Calculated properties

According to HSE06, indium niobate (C2/m) has an E_f of -2.31 eV per atom. According to r2SCAN+rVV10, In₄Sb₄Sn (I4/m) has an E_f of 0.11 eV per atom. At the r²SCAN level, Ni₂S₂Tl (I4/mmm) shows an E_f of -0.39 eV per atom. According to HSE06, Ag₁₅Ga₁₆S₈Se₂₄Tl (P1) has an E_f of -0.58 eV per atom. At the BEEF-vdW level, MgPd₃ (I4/mmm) shows an E_f of -0.48 eV per atom. At the optB86b-vdW level, HgNa₂Te₂ (Ibam) shows an E_f of -0.59 eV per atom. According to HSE06, Al₄BaO₁₂Sb₂ (I4/m) has an E_f of -2.58 eV per atom. According to r²SCAN, Mg8PdAl15O32 (R-3m) has an E_f of -3.11 eV per atom. According to r²SCAN, Tm6CoBi2 (P-62m) has an E_f of -0.54 eV per atom. At the r2SCAN+rVV10 level, Ag₂BeGeS₄ (I-4) shows an E_f of -0.53 eV per atom. According to r2SCAN+U, CaCu2V2O8 (P21/c) has an E_f of -2.11 eV per atom. According to HSE06+D3, tungsten disulfide (P6₃/mmc) has an E_f of -0.91 eV per atom. Measurements on it find a formation enthalpy of -259.4 kJ/mol (hexagonal, 298 K).